| crystal | symmetry | system | theory | remark | result |
|---|---|---|---|---|---|
| Ta3B4 | Immm, orthorhombic | - | r²SCAN | not checked against measurements | product ρλ of resistivity and mean free path (constant mean free path, along a) 8.86 ×10⁻¹⁶ Ω m²; product ρλ of resistivity and mean free path (constant mean free path, along b) 11.0 ×10⁻¹⁶ Ω m²; product ρλ of resistivity and mean free path (constant mean free path, along c) 12.7 ×10⁻¹⁶ Ω m²; product ρλ of resistivity and mean free path (constant mean free path, averaged over directions) 10.6 ×10⁻¹⁶ Ω m² |
| monoclinic cobalt monogermanide | - | - | LAK | not checked against measurements | product ρλ of resistivity and mean free path (constant mean free path, xx, along a) 35.8 ×10⁻¹⁶ Ω m²; product ρλ of resistivity and mean free path (constant mean free path, yy, along b) 6.03 ×10⁻¹⁶ Ω m²; product ρλ of resistivity and mean free path (constant mean free path, zz) 18.5 ×10⁻¹⁶ Ω m²; product ρλ of resistivity and mean free path (constant mean free path, xz) -0.0891 ×10⁻¹⁶ Ω m²; product ρλ of resistivity and mean free path (constant mean free path, averaged over directions) 12.1 ×10⁻¹⁶ Ω m² |
| Ta2NiSe7 | C2/m, monoclinic | after r2SCAN structural relaxation, unit cell with b < a < c | r²SCAN | without dispersion, so weakly bound layers or chains may lie too far apart | product ρλ of resistivity and mean free path (constant mean free path, from the conductivity's mean over directions) 138 ×10⁻¹⁶ Ω m² |